* CaGe₂O₅ (Pbam, #55): DFT-r2SCAN Fröhlich coupling constant αh 6.3, Fröhlich α for electrons 1.3
* TiSnO₄ (I4₁md, #109): DFT-r2SCAN Fröhlich coupling constant αh 3.0, Fröhlich α for electrons 2.5
* SrAl₂S₄ (Cccm, #66): DFT-r2SCAN Fröhlich coupling constant αh 2.6, Fröhlich α for electrons 2.2
* corundum-type Mg₄Nb₂O₉: DFT-r2SCAN Fröhlich coupling constant αh 4.0, Fröhlich α for electrons 3.1